Q: What does HSE06 give for Cs4Cd2GeSiTe8 in Pca21?
A: The calculated electronic band gap is 1.91 eV.

Q: What does Boltzmann transport at a constant relaxation time (r²SCAN's bands fitted to HSE06's, with spin-orbit coupling) give for ordered Cs0.5Na0.5SnSb in P3m1, No. 156 (temperature: 600, bands: hse06)?
A: The undoped Seebeck coefficient at 600 K is -58 μV K⁻¹.

Task: estimate the r²SCAN result for the (1 0 0) surface of thallium indium sulfide (TlIn2S4) in Fd-3m, No. 227.
Answer: surface energy σ 0.27 J/m2

Task: estimate the the Boltzmann equation for a metal (r²SCAN, scaled by Ziman's formula, with PBEsol's spin-orbit correction) result for the Ta-Zn-Al compound Ta2ZnAl5 in P4/mmm, No. 123 (spin-orbit: if heavy).
Answer: phonon contribution to the resistivity at 77 K from Ziman's formula with the r2SCAN functional and any spin-orbit coupling (SOC) correction 3.23 uOhm cm

Task: estimate the r²SCAN+DMFT at 600 K with no U on the anions result for cobalt aluminum rhodium sulfide (Co2AlRh3S8) in R-3m, No. 166 (double counting: following, bands: r2scan, kelvin: 600, wavelength: 633).
Answer: solar-weighted absorptance of the 200-nm-thick insulator film from dynamical mean-field theory 83 %

Task: estimate the r²SCAN result for the (112) surface of Ba2PbInTi2Nb2O12 in P-4m2.
Answer: surface energy σ 0.88 J/m2

Task: estimate the HSE06 result for AlSbO4 in Cmmm (temperature: 300).
Answer: κ_L along c at 300 K (HSE06, phonon BTE) 58.04 W/(m K)

Q: What does BSE on r²SCAN give for (OF2)(PF5) in Amm2, No. 38?
A: The X-ray linear dichroism (XLD) at the oxygen K edge is 24.08 Mb and the Bethe-Salpeter exciton binding energy E_b of the first O 1s absorption peak is 9.5 eV.